Calculated properties

1. V4N3 [R-3m]: GFN1-xTB (tight binding) V/N 9.0 Å³/atom
2. SrBi2TiO6 [R3], at 3 GPa: SG4 hole effective mass mh* harmonically averaged over directions 2.705 mₑ
3. TbRu₂GeC [Cmcm]: DFT-PBEsol formation energy -0.49 eV atom⁻¹
4. Mg₂Zn₆S₅Se₃ [P3m1]: DFT (r2SCAN) a-axis length 3.926 Å, c-axis length 25.74 Å, mass density 4.050 g/cm^3, mean distance to the closest neighbouring atom 2.383 Å
5. TiCu₄Al₃ [P4/mmm]: DFT (r2SCAN) density of states N(E) averaged over approximately EF ± 0.2 eV 0.461 states/eV per atom
6. AgGaTeS [I2₁2₁2₁]: MS2 (remark: doubtful: it includes the strain energy of another functional's geometry) formation energy -0.34 eV atom⁻¹
7. HfSeHBr [R3m]: DFT (LDA) lowest optical phonon frequency at Γ (imaginary shown as negative) 128.9 cm-1
8. SnZrS2Se2 [C2/m]: rev-vdW-DF2 density of states N(E) averaged over approximately EF ± 0.2 eV 0.205 states/eV per atom
9. Rb₂CuBr₇ [I4/mmm]: DFT-PBEsol formation energy -0.96 eV atom⁻¹
10. TlMnBr₃ [Pm3̄m]: hybrid DFT (HSE06) net spin moment 0.00 μB per atom
11. MgZrPd₂ [Fm3̄m]: DFT (LDA) C44 54.51 GPa, ν (Hill average) 0.375, polycrystalline P-wave velocity 4.930 km/s, transverse wave speed cT in a polycrystalline solid 2.204 km/s, Debye characteristic temperature from elastic data 290.5 K
12. Sc₃Sn₂N₄ [R3̄m]: PET-OMAD-S (machine-learned potential) V/N 15.6 Å³/atom
13. Sc3CuO [Cmcm], +1% uniaxial strain along [100]: DFT-PBEsol density of states N(E) averaged over approximately EF ± 0.2 eV 0.875 states/eV per atom, strain energy per atom 0.670 meV per atom, uniaxial stress (tension positive) 1.437 GPa
14. HfCuSiP [P4/nmm]: RPA@r2SCAN formation energy -0.65 eV atom⁻¹
15. Cd₂LuSbO₆ [C2/m]: DFT (LDA) calculated minimum direct band gap 1.565 eV
16. SrLa₂HfO₆ [R3̄]: DFT (LDA) calculated minimum direct band gap 4.190 eV
17. CH₃Cl₃Sn [Pnma]: mTASK calculated minimum direct band gap 5.609 eV
18. Nb3S4Se2 [P3m1], on the lattice of Re3S4Se2: rev-vdW-DF2 density of states N(E) averaged over approximately EF ± 0.2 eV 0.949 states/eV per atom
19. Hf3Mn2Ag [P4/mmm], at 10 GPa: SevenNet-l3i5 (machine-learned potential) V/N 16.3 Å³/atom
20. Hg4SnSe2Te3 [R-3m]: optPBE-vdW V/N 28.4 Å³/atom
21. TiGaCl₆ [R3̄]: PBEsol+DMFT maximum long-time d-shell magnetic moment in the paramagnetic phase 0.847 μ_B, maximum instantaneous local moment of a d shell 1.442 μ_B
22. HfSn₄Se₁₀ [P3̄m1], (0001)-plane biaxial strain: +0.5%: HSE06@PBE calculated minimum direct band gap 1.612 eV
23. Ge5Si7C4 [Pm]: DFT (LDA) density of states N(E) averaged over approximately EF ± 0.4 eV 0.078 states/eV per atom
24. PtTi [Pnma]: rVV10 (remark: doubtful: it includes the strain energy of another functional's geometry) formation energy -0.84 eV atom⁻¹
25. VCuIn₂ [P4/mmm]: PBEsol+DMFT maximum long-time d-shell magnetic moment in the paramagnetic phase 1.181 μ_B, maximum instantaneous local moment of a d shell 2.312 μ_B, quasiparticle mass enhancement factor m*/mb 2.101
26. AlNb2Mo [Immm]: rMS-RPBEl V/N 16.8 Å³/atom
27. PrBr₃ [Cmcm]: rev-vdW-DF2 net spin moment 0.50 μB per atom
28. Pb₅STe₄ [R3̄m]: GFN1-xTB (tight binding) VRH shear modulus G 49.37 GPa, VRH Young's modulus 127.2 GPa, C11 169.9 GPa, C12 42.32 GPa, C13 89.33 GPa, C33 119.8 GPa
29. SiPdGe [Pnma]: DFT (LDA) density of states N(E) averaged over approximately EF ± 0.4 eV 0.281 states/eV per atom
30. Cu₂MnSiS₃Se [Cm], pressure: 5 GPa: r2SCAN0 calculated electronic band gap 3.39 eV
31. Ti₆Co₅Ir [Immm], uniaxial [010] strain of +2%: DFT-PBEsol V/N 13.2 Å³/atom
32. Cu₂Ag [P6₃/mmc]: LAK (remark: doubtful: it includes the strain energy of another functional's geometry) formation energy 0.24 eV atom⁻¹